Crystal  Space group  Method  Shear elastic modulus [GPa]  Young's modulus (Y) [GPa]
MgHfO3  R-3  DFT (r2SCAN)  82  211